Computed values

| crystal | system | functional | remark | result |
|---|---|---|---|---|
| bare molybdenum(110) | reaction MoOF4 → MoOF3* + F* at a full inhibitor layer of acetylacetone (enol) (bound by Hacac → C5H7O2* + ½ H2; 3.3 per nm²), less one molecule per cell,, 1.54 nm² cell | r²SCAN+rVV10 | not checked against measurements | reaction energy (from the separated reactants to the adsorbed products) -3.31 eV |
| CoSi(100), Co/Si-terminated: Si2Cl6* → 2 SiCl3* | - | optB88-vdW//rev-vdW-DF2 | not checked against measurements | reaction energy (each species adsorbed separately) -1.20 eV |
| reaction Ru(EtCp)2* → Ru(cyclo[C(CHCH3)CHCHCHCH])(EtCp)* + H* on Ru(0001) | - | optB88-vdW//rev-vdW-DF2 | this method puts whole depositions too far uphill | reaction energy (each species adsorbed separately) -1.85 eV |
| bare Ge(001)-2×1 surface | reaction In (second layer) + Ge (top layer) → In (top layer) + Ge (second layer) (direct exchange between the top two layers; the two bonded atoms swap places directly, with no adatom or vacancy to help), 2.56 nm² cell | rev-vdW-DF2//r²SCAN+rVV10 | not checked against measurements | reaction energy -0.51 eV; reaction energy (to the product, at the best site found) -0.59 eV |